First-principles data

When Be₄HgSSe₄ [R3m, No. 160] is calculated with GGA-PBEsol, the directionally averaged hole effective mass (harmonic mean) is 0.421 m0.
We ran PBE0 on Cs₂F₆Pb [P3̄m1, No. 164] (at 3 GPa) and found that its computed minimum direct energy gap is 6.778 eV.